{"formula": "Y3Ir2In4", "sg": "P-6", "xc": "SevenNet-0 (machine-learned potential)", "bulk modulus K [GPa]": 81}
{"formula": "TaRh2Ni", "sg": "P4/mmm", "case": "neutral Rh-on-Ta antisite, 32-atom cell, from the pure elements", "xc": "MACE-MPA-0 (machine-learned potential)", "defect formation energy [eV]": 2.9}
{"formula": "elemental iron", "sg": "P6/mmm", "case": "(11-20) surface, 5.7-Å-thick slab", "xc": "SevenNet-l3i5 (machine-learned potential)", "surface formation energy [J/m^2]": 2.1, "measured": "Fe (Im-3m): mean surface energy 2.1 J/m² (generally measured just below the melting point)"}
{"formula": "MoAl12", "sg": "Im-3", "xc": "DFT (r2SCAN)", "DOS within ~0.4 eV of EF [states/eV per atom]": 0.314}
{"formula": "Y3AgAl3Ge2", "sg": "P-62m", "case": "(10-10) surface, 12.1-Å-thick slab", "xc": "DFT (PBEsol)", "surface formation energy [J/m^2]": 1.2}
{"formula": "ordered GeS0.25Se0.75", "sg": "P21", "case": "point defect Cl_S, 1 in every 4 substituted", "xc": "DFT-LDA", "remark": "doubtful: it includes the strain energy of another functional's geometry", "substitution energy [eV]": 0.0}
{"formula": "RuIr3", "sg": "I4/mmm", "case": "Pd substituting for Ru, 1 in 8", "xc": "r2SCAN+rVV10", "remark": "doubtful", "substitution energy [eV]": 0.5}
{"formula": "LaY4Au5", "sg": "P4/mmm", "xc": "r2SCAN+SOC", "calculated bandgap [eV]": 0.0}
{"formula": "Ba2Zn6Sn3", "sg": "P31m", "case": "point defect Cs_Ba, 1 in every 6 substituted", "xc": "r2SCAN+SOC", "DOS within ~0.4 eV of EF [states/eV per atom]": 0.241}
{"formula": "Pt7Pd2", "sg": "P-31m", "case": "(0001) surface, 13.5-Å-thick slab", "xc": "EAM (force field)", "surface formation energy [J/m^2]": 2.4}
{"formula": "Ti12PtIn3", "sg": "P4/mmm", "case": "neutral point defect Pt_In (site 2 of 2), 32-atom host supercell, chemical potentials taken from the elemental phases", "xc": "SevenNet-0 (machine-learned potential)", "defect formation energy [eV]": -1.5}
{"formula": "PtNiSb4", "sg": "P2/m", "xc": "r2SCAN+rVV10", "enthalpy of formation [eV/atom]": -0.4}